{"formula": "CsPt₄Ge₄", "sg": "#87", "xc": "PBE", "energy of formation [eV/atom]": -0.45}
{"formula": "3R-NbSe₂", "sg": "#160", "xc": "optB86b-vdW", "energy of formation [eV/atom]": -0.87}
{"formula": "ZrTiSb2", "sg": "P21", "xc": "r2SCAN", "energy of formation [eV/atom]": -0.64}
{"formula": "BaRh2Si2", "sg": "I4/mmm", "xc": "r2SCAN", "energy of formation [eV/atom]": -0.94}
{"formula": "RaBaPt₂Si₂", "sg": "#4", "xc": "r2SCAN", "energy of formation [eV/atom]": -1.01}
{"formula": "TiNF", "sg": "#109", "xc": "r2SCAN+D4", "energy of formation [eV/atom]": -2.40}
{"formula": "TiCr₄Ge₃", "sg": "#140", "xc": "LDA", "energy of formation [eV/atom]": -0.12}
{"formula": "BeZnAl₆As₈", "sg": "#216", "xc": "r2SCAN", "energy of formation [eV/atom]": -0.44}